Calculated properties

* monoclinic Mg<sub>3</sub>O<sub>14</sub>Si<sub>4</sub>V<sub>2</sub> (C2/c, No. 15): r²SCAN+U average Bader volume of Mg 5.6 Å3, average Bader volume of V 8.1 Å3, average Bader volume of Si 2.7 Å3, average Bader volume of O 15.2 Å3
* monoclinic yttrium titanium fluoride YTiF<sub>7</sub> (P2<sub>1</sub>/c, No. 14): r²SCAN average Bader volume of Y 11.8 Å3, average Bader volume of Ti 6.5 Å3, average Bader volume of F 14.5 Å3
* rhombohedral lanthanum platinum antimonide LaPt<sub>5</sub>Sb (R-3, No. 148): r²SCAN average Bader volume of La 19.2 Å3, average Bader volume of Pt 19.0 Å3, average Bader volume of Sb 17.7 Å3
* SrRh4Sn6 (I-42m): r²SCAN average Bader volume of Sr 18.3 Å3, average Bader volume of Rh 20.3 Å3, average Bader volume of Sn 23.0 Å3
* tetragonal zirconium manganese arsenide ZrMnAs (I4/mmm, No. 139): r²SCAN average Bader volume of Zr 15.2 Å3, average Bader volume of Mn 13.1 Å3, average Bader volume of As 22.6 Å3
* orthorhombic calcium pentafluoroaluminate (Immm, No. 71): r²SCAN average Bader volume of Ca 11.9 Å3, average Bader volume of Al 3.0 Å3, average Bader volume of F 15.7 Å3
* Mn5Co6As (Immm): r²SCAN average Bader volume of Mn 10.4 Å3, average Bader volume of Co 12.0 Å3, average Bader volume of As 14.6 Å3
* tetragonal C<sub>33</sub>H<sub>20</sub> (I-4, No. 82): r²SCAN+rVV10 average Bader volume of C 12.2 Å3, average Bader volume of H 6.5 Å3